DFT results

mTASK run on CsAgCaH4 [I4mm] finished: direction-averaged hole mass m_h (harmonic mean) = 6.717 m_e